Simulation summary

With DFT (PBE), we obtain for C54-TiSi2(001) (4.3-Å-thick slab) a density of states within about 0.2 eV of the Fermi level of 0.786 states/eV per atom.

Calculations on cristobalite-type GeO2(001) [No. 92] (18.0-Å-thick slab) with SCAN yield an ionization potential of 8.35 eV.